## monoclinic HfO<sub>2</sub> [No. 14], nearest-neighbor F<sub>i</sub>–H<sub>i</sub> pair, spin-polarized, total moment 1 μB at charge state -1 and 0 μB at charge state -2, not the lowest-energy structure but a metastable one at charge state -1
HISS + one-dimensional multiphonon theory with HSE06 coupling results
remark: one charge is never the lowest (negative U); the pair isn't bound at some charges; the host also self-traps holes; other routes probably dominate; near or past the s-wave limit, so it only shows fast capture; depends on where the coupling is taken; such values missed their lab check badly, and real capture can be far faster
σ<sub>p</sub> (direct multiphonon, 300 K, q = -2): 4.7e-18 cm²